Q: What does DFT-r2SCAN give for CsGeRbS4Th (No. 10)?
A: The formation energy is -1.5 eV atom⁻¹.

Q: What does SCAN+rVV10 give for BaAgAl2Si (Imm2) (remark: doubtful: it includes the strain energy of another functional's geometry)?
A: The formation energy is -0.3 eV atom⁻¹.

Q: What does mBEEF give for PbNb2GaSb2 (P-4m2)?
A: The formation energy is -0.2 eV atom⁻¹.

Q: What does MACE-MPA-0 (machine-learned potential) give for AsBN4Si (No. 146)?
A: The formation energy is -0.5 eV atom⁻¹.

Q: What does DFT (LDA) give for Pt3RhZn4 (No. 123)?
A: The formation energy is -0.5 eV atom⁻¹.

Task: estimate the r2SCAN+SOC result for AcBiNa2Se4 (No. 10).
Answer: formation energy -1.4 eV atom⁻¹

Q: What does AM05 give for Al4As3GaP2 (No. 119)?
A: The formation energy is -0.4 eV atom⁻¹.

Task: estimate the DFT-PBEsol result for CuGaHf2 (No. 38).
Answer: formation energy -0.3 eV atom⁻¹

Task: estimate the PET-OMat-S (machine-learned potential) result for NiRu2W (No. 123).
Answer: formation energy 0.0 eV atom⁻¹

Q: What does WC give for Al10TiW (No. 149)?
A: The formation energy is -0.2 eV atom⁻¹.

Q: What does r2SCAN+D3(BJ) give for ISbZn (No. 63)?
A: The formation energy is -0.5 eV atom⁻¹.

Task: estimate the DFT-PBEsol result for Hg5S3SeTe (Imm2).
Answer: formation energy -0.2 eV atom⁻¹

Q: What does DFT-r2SCAN give for OsTlCl6 (R-3m)?
A: The formation energy is -0.8 eV atom⁻¹.

Task: estimate the rVV10 result for Sb2Te (No. 129).
Answer: formation energy 0.2 eV atom⁻¹

Q: What does DFT-r2SCAN give for BaInZn3 (No. 107)?
A: The formation energy is -0.3 eV atom⁻¹.

Q: What does vdW-DF give for CdAsS2Br (C2/m)?
A: The formation energy is -0.7 eV atom⁻¹.

Q: What does DFT (LDA) give for NRuW (No. 12) (remark: doubtful: it includes the strain energy of another functional's geometry)?
A: The formation energy is -0.3 eV atom⁻¹.

Q: What does vdW-DF-cx give for GaV (No. 65)?
A: The formation energy is -0.2 eV atom⁻¹.

Task: estimate the LAK result for Nb2O8W (No. 8) (remark: doubtful: it includes the strain energy of another functional's geometry).
Answer: formation energy -2.8 eV atom⁻¹

Task: estimate the DFT-r2SCAN result for Ba5CaO18Sr2Ta4 (No. 174).
Answer: formation energy -3.2 eV atom⁻¹

Q: What does RPA@r2SCAN give for LiSbTe2 (No. 99)?
A: The formation energy is -0.5 eV atom⁻¹.

Q: What does PET-OMat-S+D3(BJ) (machine-learned potential) give for Hg4Se2Te3Zn (No. 160)?
A: The formation energy is -0.2 eV atom⁻¹.

Q: What does MACE-MPA-0 (machine-learned potential) give for AgSnZr (No. 107)?
A: The formation energy is -0.1 eV atom⁻¹.

Task: estimate the MACE-MPA-0 (machine-learned potential) result for Ge2Zr (No. 70).
Answer: formation energy -0.5 eV atom⁻¹